First-principles data

Q: What does r²SCAN give for interstitial Co in monoclinic HfO2 (P21/c) (net spin 2 μB at charge +3 and 1 μB at charge +2) (remark: such values missed their lab check)?
A: The E<sub>rel</sub> (q = +3, from the q = +2 geometry) is 0.76 eV, the Huang–Rhys S of the final charge state +3 after a vertical transition at the geometry of charge state +2 is 17, the effective phonon energy at charge +3, +3/+2 configuration coordinate is 36 meV, the E<sub>rel</sub> (q = +2, from the q = +3 geometry) is 0.79 eV, the Huang–Rhys S of the final charge state +2 after a vertical transition at the geometry of charge state +3 is 17 and the effective phonon energy at charge +2, +3/+2 configuration coordinate is 36 meV.

Q: What does r²SCAN give for the complex formed by a hydrogen interstitial defect and an oxygen interstitial defect (H<sub>i</sub>–O<sub>i</sub>) in beta-Si<sub>3</sub>N<sub>4</sub> (μ<sub>tot</sub>(q = +1) = 0 μB, μ<sub>tot</sub>(q = 0) = 1 μB) (remark: one charge is never the lowest (negative U); from an extrapolated curve; such values missed their lab check)?
A: The E<sub>rel</sub> (q = +1, from the q = 0 geometry) is 4.65 eV and the Huang–Rhys S of the final charge state +1 after a vertical transition at the geometry of charge state 0 is 52.